crystal; case; theory; mean distance to the closest neighbouring atom [Å]; separation of the outermost nuclei along the surface normal [Å]; d_min(In–first shell) [Å]; longest center-to-vertex distance in the In coordination polyhedron [Å]
InSe; sheet, -1.5% biaxial strain in its plane; GGA-PBE; 2.668; 5.440; 2.668; 2.825